Simulation summary

At the HSE level, Ca3Mn2O6 (I4/mmm) shows a theoretical lowest direct bandgap of 2.81 eV.
At the HSE level, Mn6O5F7 (C2, No. 5) shows a theoretical lowest direct bandgap of 0.74 eV.
At the r²SCAN level, RaEuSi4N7 (P6_3mc, No. 186) shows a theoretical lowest direct bandgap of 0.21 eV and a theoretical SOC-corrected band gap of 0.26 eV.
At the HSE level, TlCl2 (I4_1/a, No. 88) shows a theoretical lowest direct bandgap of 3.09 eV, a theoretical SOC-corrected band gap of 2.97 eV and a theoretical direct gap Eg,dir with spin-orbit coupling included of 3.09 eV.
According to GW (G0W0 from r2SCAN), arsenopyrite-type FeSbS has a theoretical lowest direct bandgap of 0.97 eV, a Z_VBM of 0.67, a CBM quasiparticle weight Z of 0.69, a theoretical SOC-corrected band gap of 0.90 eV and a theoretical direct gap Eg,dir with spin-orbit coupling included of 0.97 eV.
According to HSE, BaLaCuO3 (Cmcm, No. 63) has a theoretical lowest direct bandgap of 3.87 eV and a theoretical SOC-corrected band gap of 3.76 eV.
At the HSE level, Li2Tl2MgF6 (R-3m) shows a theoretical lowest direct bandgap of 5.59 eV, a theoretical SOC-corrected band gap of 5.38 eV and a theoretical direct gap Eg,dir with spin-orbit coupling included of 5.38 eV.
According to HSE, K2NaGdCl6 (Fm-3m, No. 225) has a theoretical lowest direct bandgap of 6.19 eV.
At the HSE level, Pr(ClO3)3·2H2O (P2_12_12_1, No. 19) (remark: 4f levels left out) shows a theoretical lowest direct bandgap of 6.97 eV.
At the HSE level, mullite-type Bi2Ga2Al2O9 shows a theoretical lowest direct bandgap of 4.05 eV, a theoretical SOC-corrected band gap of 3.91 eV and a theoretical direct gap Eg,dir with spin-orbit coupling included of 3.91 eV.
At the HSE level, NaAgZrCl6 (P-31c, No. 163) shows a theoretical lowest direct bandgap of 3.92 eV and a theoretical SOC-corrected band gap of 3.81 eV.
At the HSE level, Pb2MnV2O8(OH) (P21/m) shows a theoretical lowest direct bandgap of 2.60 eV and a theoretical SOC-corrected band gap of 2.56 eV.